glassy InGaZnO$_{4}$, O atom (neighbours Ga at 1.81 Å (which has 4 O), Zn at 1.96 Å (4 O), Zn at 1.96 Å (4 O); 2.81 Å from the defect) at an O vacancy (charge 0; the missing O was bonded to 1 In, 1 Ga and 2 Zn; nearest metals In at 1.7 Å, Ga at 1.7 Å, Zn at 2.4 Å, Zn at 2.8 Å and In at 3.6 Å); r2SCAN meta-GGA (remark: such values missed their lab check; a learned potential made the glass); NQCC C_Q for ¹⁷O 4.91 MHz; η (EFG) 0.77
amorphous Ga2O3, O atom (bonded to 3 Ga at 1.81 to 2.08 Å), defect-free, quenched sample 2; r2SCAN with semicore states (remark: such values missed their lab check; a learned potential made the glass); NQCC C_Q for ¹⁷O 5.06 MHz